Computed values

nickel monoaluminide (NiAl) in Pm3̄m, vacancy-mediated chromium diffusion, Al-substitutional, in a pair with V_Al, rich limits at Δμ_i = 0 or zero vacancy formation energy, whichever is reached first, without other compounds by optB86b-vdW on r2SCAN geometries (remark: the same calculation in r2SCAN missed its lab check; diffusion in real samples may be far faster) → activation energy of diffusion with equilibrium vacancies, Ni-rich 2.96 eV, activation energy of diffusion with equilibrium vacancies, Al-rich 4.03 eV
amorphous HfO₂ with 6.7 OH/nm², band of the bend of OH bonded to two Hf (the 4th highest in wavenumber of 5 such; one mode per cell) at the reacting site before the step O-H* + MoO2Cl2 → O-MoO2Cl* + HCl, 1.2 nm² supercell by rev-vdW-DF2 (remark: not checked against measurements; one small patch, and a learned potential made the glass) → I_IR per cell (E ⊥ surface) 15 km/mol
indium gallium zinc oxide (ZnInGaO₄) in R3m, phosphorus-on-gallium substitution (P_Ga), ordered approximant, net defect charge +2 e, 1×10²⁶ defects/m³, e-ph scattering omitted by HSE06 (partly with r2SCAN force constants) + T-matrix and Boltzmann transport (remark: the same calculation in r2SCAN missed its lab check on dopants that give free carriers; the defect's scattering is probably a little low; the real, disordered material conducts heat much less well) → avg. phonon-defect scattering rate (ΔIFC only, f = 0.5 THz) 0.018 ns⁻¹
α-cristobalite SiO₂(101) with a single-silanol density of 4.9 nm⁻², band of the rock of CH3 bonded to O (2 modes per cell) at the reacting site after the step O-H* + SiMe3(OMe) → O-SiMe2(OMe)* + CH4, 1.6 nm² supercell by PBEsol (remark: such values missed their lab check in r2SCAN+rVV10; the product may have lower forms) → mean harmonic wavenumber weighted by IR intensity 1147 cm-1
zinc-blende cadmium telluride in F4̄3m, molybdenum-on-cadmium substitution (Mo_Cd), spin magnetic moments of 3 and 4 μB in charge states +1 and 0, respectively by HSE06 → offset ΔQ of the potential energy curve minima for charge states +1 and 0 6.08 amu^½ Å, max. atomic displacement, +1/0 0.23 Å
monoclinic ZrO2 in P21/c, Se on O's site, charge +1, spin 1/2, on the O site with 3 Zr at a mean 2.09 Å, about C1 symmetry, nucleus: O with 3 Zr at 2.09 to 2.20 Å, 2.58 Å from the atom with the most spin by HSE06 (remark: this charge is never the stable one) → isotropic hyperfine parameter a for ¹⁷O -12.1 MHz, axial component of the ¹⁷O hyperfine tensor, (A∥ − A_iso)/2 -7.18 MHz, oxygen-17 quadrupole coupling constant (QCC) -1.32 MHz, asymmetry parameter η 0.67, Voronoi spin population of the atom 0.044 electrons, N_s↑ − N_s↓ in the atom's PAW sphere 0.002 electrons
adsorbate-free RuO₂(110), ordered monolayer of the thiol C12H26S (R-SH → RS* + H*, R = dodecyl, H* on a surface anion), 2.55 × 10¹⁴ molecules/cm², 1 per cell by optB88-vdW on rev-vdW-DF2 geometries (remark: this kind of calculation missed its lab check; r2SCAN+rVV10's magnetism here may be an artefact; such changes were mostly too negative; noisy by about 0.05 eV; without spin, though the layer may be magnetic) → work function shift ΔΦ on coating -0.84 eV
theta-alumina, complex formed by a fluorine-on-oxygen substitution and a hafnium-on-aluminum substitution (F_O–Hf_Al), charge -1, spin 1/2, on the O site with 3 Al at a mean 1.83 Å and the Al site with 6 O at a mean 1.93 Å, about C1 symmetry, nucleus: Al with 3 O at 1.80 to 1.89 Å, 2.8 Å from the atom with the most spin by HSE06 → e²qQ/h of ²⁷Al -11.9 MHz, asymmetry parameter η 0.86, Voronoi spin population of the atom 0.086 electrons, N_s↑ − N_s↓ in the atom's PAW sphere 0.002 electrons, p-projected spin magnetization within the atom's PAW sphere 0.012 electrons, N_d↑ − N_d↓ in the atom's PAW sphere 0.008 electrons
clean (0001) surface of ruthenium, band of the antisymmetric C-H stretch of CH3 bonded to C (3 modes per cell) at the reacting site after the step AlMe2(OiPr) → AlMe(OiPr)* + Me*, 1.0 nm² supercell by r2SCAN+rVV10 (remark: not checked against measurements; the product may have lower forms) → I_IR per cell (E ⊥ surface) 2.4 km/mol
scission of the Si–N bond of Si(NH₂)₂–NH in the SiNx ring cluster Si(NH₂)₂NH(SiH₂NH)₃ by HF accompanied by H₃O⁺ in aqueous solution, reactants plus 3 explicit H2O, preformed etchant complex conc. 1 M, associative mechanism, alt. to lowest path found by PBE0-D3(BJ)/SMD//B3LYP-D4 (remark: this method missed its lab check; the vibrations don't confirm a saddle; ωB97M-V's Si-N barriers are far below those from measured etch rates) → Gibbs free energy of activation ΔG‡ at 25 °C for the greatest climb from the reactants or any previously reached minimum 56.3 kJ mol⁻¹
*Co(CH₂CHCH₂)(CO)₃ + *H → *Co(CO)₃ + *CH₃CHCH₂ on the mixed Co/Si-terminated CoSi₂(110) surface by harmonic transition-state theory on r2SCAN+rVV10//rev-vdW-DF2 (remark: the same calculation in rev-vdW-DF2 missed its lab check on barriers; the path may rise further; only an estimate, as no saddle converged) → log10(k_rev/s⁻¹) at 300 °C, per site at unit coverages -17.5
wurtzite aluminum nitride in P6₃mc, gold-on-aluminum substitution (Au_Al), charge 0, spin 1, about C1 symmetry, nucleus: Al with 4 N at 1.87 to 1.90 Å, 3.14 Å from the atom with the most spin by HSE06 (remark: the isotropic part lacks core polarization) → isotropic hyperfine parameter a for ²⁷Al -6.25 MHz, ²⁷Al anisotropic hyperfine constant b (A∥ = a + 2b) 0.31 MHz
(2×1)-reconstructed Si(100) surface with each dimer atom capped by a single H, band of the C-C stretch of CH3 bonded to C (the highest in wavenumber of 3 such; 3 modes per cell) at the reacting site after the step Si-H* + Hf(NEt2)4 → Si-Hf(NEt2)3* + HNEt2, 1.2 nm² supercell by rev-vdW-DF2 (remark: the product may have lower forms) → average bond length for the stretching mode 1.527 Å
Cu at the (114)[11̄0] Σ9 STGB of bcc W, on W sites, solute coverage 1.17 atoms/nm² by PBEsol+SOC + Landauer transport (remark: the same calculation in r2SCAN missed its lab check on pure metals' clean boundaries; the functionals differ widely on the added resistance; may not be converged) → solute-induced increase in specific grain boundary resistance -0.030 fΩ m², specific resistance 1.57 fΩ m², average reflection probability R 55.8 %, Landauer conductance per unit area 0.3566 ×10¹⁵ S/m²
mono-H-terminated Ge(100)-(2×1) (one H bonded to each dimer atom), etch step I(g) → I (on its neighbour Ge), with the surface's Ge-Ge (the named bond) parted, and Ge-H formed (the first reaction of I• near the Ge-Ge dimer bond of (*Ge)2(*GeH)GeI), surface unit cell of 1.28 nm² by transition-state theory on r2SCAN+rVV10 (remark: this method missed its lab check on barriers; a barrierless path may exist; another bond may react more easily; semilocal DFT tends to lower or remove radicals' barriers) → log10 k (k in s⁻¹) at 25 °C, starting from the adsorbed state 10.7, log10 k (k in s⁻¹) at 250 °C, starting from the adsorbed state 11.5, log10 k (k in s⁻¹) at 600 °C, starting from the adsorbed state 11.9
indium zinc oxide (amorphous, 5 In per 1 Zn), O atom (of a hydroxyl; neighbours In at 2.23 Å (which has 6 O), In at 2.26 Å (5 O), In at 2.28 Å (5 O); H at 0.984 Å; 0.98 Å from the defect) at interstitial H (charge +1; as a hydroxyl; nearest metals In at 2.4 Å, In at 2.6 Å, Zn at 2.8 Å, In at 2.8 Å and In at 2.8 Å) by r2SCAN with half a core hole (remark: such values missed their lab check; a learned potential made the glass) → O K-edge XAS onset shift vs. the same atom in the defect-free structure 2.33 eV, O K-edge NEXAFS centroid shift referenced to the same atom without the defect 1.50 eV
hexagonal La2O3 in P-3m1, Cu on La's site, net spin 1 μB at charge -1 and 0 μB at charge -2 by r2SCAN (remark: it has rearranged away from the named sites) → offset ΔQ of the potential energy curve minima for charge states -1 and -2 7.38 amu^½ Å, max. atomic displacement, -1/-2 1.12 Å
Cd-substituted GaAlAs₂ (P-4m2, 6.25% of Al atoms replaced, dopant density 6.8×10²⁰ cm⁻³), ordered alloy, periodic dopants in charge state q = 0, undoped lattice parameters from r2SCAN, w/o SOC by LAK on r2SCAN geometries (remark: not checked against measurements) → Ω_cell × rms hole–dopant matrix element M_kk′ for k and k′ 0.55 Å⁻¹ apart at 0.21 eV from the band edge 8 eV Å³
water attack on cluster-modeled SiCN (SiF₃-N(CH₃)₂) with Si-N bond rupture in aqueous solution, model with 3 extra explicit waters, reacting associatively in pure water by ωB97M-V/C-PCM//B3LYP-D4 (remark: this method missed its lab check) → ΔG of the reactant complex vs. separated reactants (25 °C) 29.6 kJ mol⁻¹, Gibbs free energy of the first transition state (Si-O bond formation) relative to the separated reactants at 25 °C 42.2 kJ mol⁻¹, ΔG of the first intermediate (adduct) vs. separated reactants at 25 °C 29.6 kJ mol⁻¹, ΔG of the second intermediate vs. separated reactants (adduct, 25 °C) 39.6 kJ mol⁻¹, Int3 adduct free energy vs. free reactants (25 °C) -54.2 kJ mol⁻¹, Gibbs energy of TS4 with respect to the separated reactants at 25 °C, step with Si-N bond scission and 2 H transfers -12.5 kJ mol⁻¹
0.5 ML O(3-fold hollow)/Mo(110)-(2×1), Cl atom (bonded to W, and to 2 Mo of the surface) of intact adsorbed WCl5, adsorption density 0.89 nm⁻² by RPBE ΔSCF on r2SCAN+rVV10 geometries (remark: not checked against measurements; partly dissociated, with a bond stretched by over 18%; at best metastable, as a reacted form is lower) → BE(Cl 2p3/2) + Φ(adsorbate-free surface) − BE(Cl 2p3/2, Cl bonded to H in HCl gas) -3.75 eV
the reaction Al(CH3CH(CH2)CH3)3Cl* + RuCl3* → Al(CH3CH(CH2)CH3)2Cl* + Ru(CH3CH(CH2)CH3)Cl3* on Al/Ru-terminated RuAl(110) by rev-vdW-DF2 → Al-C bond length in the transition state (breaking bond) 2.25 Å, C-Ru separation at the saddle point for the nascent bond 2.63 Å, TS imaginary mode frequency with a frozen slab (absolute value) 192 cm-1, net charge on the adsorbate at the saddle point (Bader partitioning) -1.71 e, ZPE(TS) − ZPE(reactant state) 0.03 eV
indium gallium oxide (amorphous, 1 In per 2 Ga), O atom (bonded to 1 In and 2 Ga at 1.85 to 2.16 Å) (the higher in coupling of 2 such), defect-free, melt-quenched sample 6 by LAK on r2SCAN geometries (remark: such values missed their lab check; a learned potential made the glass) → C_Q (e²qQ/h) of ¹⁷O 4.31 MHz
amorphous oxide with a metal composition of In:Ga:Zn = 1:1:4, O atom (bonded to 2 In and 2 Zn; 3.00 Å from the defect) (the lower in shift of 2 such) at an O vacancy holding one H (charge +1; as H on metal; the missing O was bonded to 2 In and 2 Zn; nearest metals In at 1.9 Å, Zn at 2.0 Å, Zn at 2.2 Å, In at 3.0 Å and Ga at 3.0 Å) by r2SCAN (remark: not checked against measurements; a learned potential made the glass; without the cell's charged background, about 0.2 eV higher per unit of positive charge; with the core hole its sign may differ) → initial-state oxygen 1s core-electron binding energy minus its mean value in the film without defects -0.32 eV, initial-state chemical shift of the O 1s XPS binding energy from the same atom's defect-free value 0.02 eV
water attack on cluster-modeled TiO₂ (TiF₃-OTi(OH)₃) with Ti-O bond rupture in aqueous solution, hydrolytic cleavage in neat water with 3 additional explicit waters by PBE0-D3(BJ)/SMD//B3LYP-D4 (remark: this method missed its lab check; the change with temperature is unreliable; the metal has fewer neighbors than in many solids, so may react far more easily than its film; the metal may hold too few waters; ωB97M-V's barriers on metals are below measured ones; forms with a further bridge, which can be much lower, were left out) → log10(k_Eyring/s⁻¹) per bond at 80 °C in pure water 5.9, log10(k_Eyring/s⁻¹) per bond at 160 °C in pure water 7.1
4H-silicon carbide, complex formed by a nitrogen-on-carbon substitution and a sulfur-on-carbon substitution (N_C–S_C), energetically preferred configuration in each charge state by DD-r2SCAN (remark: not checked against measurements) → algebraically smallest eigenvalue of P_ij, the elastic dipole tensor, in the 0 charge state (positive if the crystal expands) 9.5 eV, second-largest principal component of the elastic dipole tensor for charge state 0 (positive if the defect expands the lattice) 12.6 eV, elastic dipole tensor, max. principal value (q = 0, > 0 for expansion) 20.7 eV
AlH(CH₃)₂* → Al(CH₃)₂* + H* on Al₃Sc(111) (Al/Sc-terminated) with 2.5 nm⁻² of preadsorbed N,N'-dimethylacetamidinate, 2.03 nm² cell, Me-amd: N,N'-dimethylacetamidinate by rev-vdW-DF2 (remark: this method missed its lab check on clean surfaces' barriers; the clean surface was searched harder than the layer; the clean surface's cell may differ in width) → transition-state energy relative to that on the clean surface, both referenced to the gas phase 0.05 eV
adsorbate-free MgO(100), ordered monolayer of the sulfonic acid C4H10O3S (R-SO3H → RSO3* + H*, R = butyl, H* on a surface anion), 4.55 × 10¹⁴ molecules/cm², 2 per cell by BEEF-vdW on rev-vdW-DF2 geometries (remark: this kind of calculation missed its lab check; such changes were mostly too negative) → work function change upon coating (vacuum level shift, no band bending) 1.46 eV
ZnTe in F-43m, vacancy of Zn, net spin 1 μB at charge -1 and 0 μB at charge -2 by DD-r2SCAN (remark: from an extrapolated curve; such values missed their lab check) → structural relaxation energy of the q = -1 state from the atomic positions of the q = -2 state 0.11 eV, Huang–Rhys factor in charge state -1, starting from the geometry of charge state -2 10
gaseous MoF5(NiPr2), name: (diisopropylamido)pentafluoromolybdenum by PBE0-D3(BJ)//ωB97X-D3(BJ) (remark: not checked against measurements; the ion is at best metastable) → adiabatic ionization energy 8.93 eV
cubic indium phosphide in F4̄3m, complex formed by an oxygen-on-phosphorus substitution and a sulfur-on-phosphorus substitution (O_P–S_P), charge state +1, total spin 1/2, point group approx. Cs by PBEsol on HSE06 geometries (remark: this charge is never the stable one) → integrated spin density summed over all In sites 0.44 electrons, integrated spin density summed over all O sites 0.10 electrons, integrated spin density summed over all P sites 0.43 electrons, integrated spin density summed over all S sites 0.03 electrons
F_O in amorphous In-Ga oxide (In:Ga = 3:1), n-type limit (E_F at the CBM), chemical potentials set by ½F₂ and ½O₂, original first shell of the O site: Ga at 1.82 Å, In at 2.23 and 2.24 Å by HSE06 (relaxed in HSE06) (remark: a learned potential made the glass; not checked against measurements; one site in one model) → charged-state formation energy (q = +1) -1.24 eV
reaction of [ReO₃(OH)(H₂O)] with C₄H₆O₆ in water to give [ReO₃(C₄H₅O₆)(H₂O)] and H₂O, ligand, in any protonation state: L-tartrate by ωB97M-V/SMD//B3LYP-D4 with 12 explicit outer waters (remark: not checked against measurements, and ωB97M-V/SMD's mean absolute error on binding constants is 2.5 log units; a species may have a lower form) → log_10 K (25 °C) 4.1, standard free energy of reaction (ΔG°_r, 25 °C) -23.6 kJ mol⁻¹